[RPA@r2SCAN] tetragonal Pt4SO3 (space group I-42m): ΔH_mix relative to PtS (P42/mmc) and PtO (P42/mmc) = 26.38 meV per atom